Simulation summary

Ni(CH2CHCH2)2/purge/SiH3Cl/purge thermal ALD cycle for Ni2Si on δ-Ni2Si(100) (Ni-terminated, axes ordered b < a < c), doses: 10 Pa for 2 s then 100 Pa for 10 s, with 5 s purges by a mean-field microkinetic model on r²SCAN+rVV10//rev-vdW-DF2 (worse than guessing on published processes) (remark: this model missed its lab check; growth from the precursor alone may be false; the precursor already loosens a ligand as it lands; the model has no sink for the precursor's carbon, so any that stays limits growth; saturation is unsure, as dense layers rebuild the surface; unlimited, CVD-like growth from an endless supply of gas, off the film's composition, with solid C favoured; the amount may depend on the film's assumed reach) => net per-cycle Ni growth at 300 °C 460 atoms/nm², net per-cycle Si growth at 300 °C 930 atoms/nm²
thermal ALD of NiSi on Ni/Si-terminated NiSi(111) using Ni(CO)4, SiHCl3 and H2 in sequence, doses: 10 Pa for 2 s then 100 Pa for 10 s then 100 Pa for 10 s, with 5 s purges by a mean-field microkinetic model on rev-vdW-DF2 (worse than guessing on published processes) (remark: this model missed its lab check; growth from the precursor alone may be false; the model has no sink for the precursor's carbon, so any that stays limits growth; unlimited, CVD-like growth from an endless supply of gas, off the film's composition, with solid C favoured) => net per-cycle Ni growth at 300 °C 0.91 atoms/nm², net per-cycle Si growth at 300 °C 0.00 atoms/nm², net per-cycle Ni growth at 400 °C 22 atoms/nm², net per-cycle Si growth at 400 °C 0.00 atoms/nm²
thermal ALD of NiSi2 on Si-terminated NiSi2(111) from Ni(CH2CHCH2)2, then SiH3CH3, doses: 10 Pa for 2 s then 100 Pa for 10 s, with 5 s purges by a mean-field microkinetic model on RPBE//rev-vdW-DF2 (worse than guessing on published processes) (remark: this model missed its lab check; growth from the precursor alone may be false; the model has no sink for the precursor's carbon, so any that stays limits growth; saturation is unsure, as dense layers rebuild the surface; no growth of NiSi2, with solid SiC favoured; that may be false, as this functional puts deposition too far uphill) => net per-cycle Ni growth at 100 °C 0.00 atoms/nm², net per-cycle Si growth at 100 °C 0.00 atoms/nm²